cubic perovskite CsCaF3 (Pm-3m)
functional: an optimally tuned hybrid (PBE-based)
tuned SR EXX fraction: 43.6 %
spread of the Wannier function used for tuning: 1.30 Å²